hexagonal ordered V2In0.5Al0.5C (space group No. 187), at a pressure of 6 GPa; r2SCAN; change in volume -3.135 %